Calculated properties

crystal & space group & theory & elastic constant C33 [GPa] & elastic constant C44 [GPa] & polycrystalline Poisson's ratio ν (Hill average) & speed of sound (longitudinal, polycrystalline) [km/s] & v_t (polycrystal) [km/s] & Debye temperature derived from elastic moduli [K] \\
\hline
K2MgGeS4 & I-42m & PBEsol & 93.12 & 11.37 & 0.264 & 4.237 & 2.400 & 278.6 \\